Calculated properties

H-terminated diamond(100)-(2×1), one H per dimer atom, after adsorption of 2.0 HCl per nm², cell area 1.01 nm² by r2SCAN+rVV10 (remark: a rebuilt layer, which a real surface needn't reach; from a provisional projection) → mean Cl-C ICOHP for added chlorine bonded to 1 C -7.26 eV, mean Cl-C bond order (ICOBI) for added Cl bonded to 1 C 0.89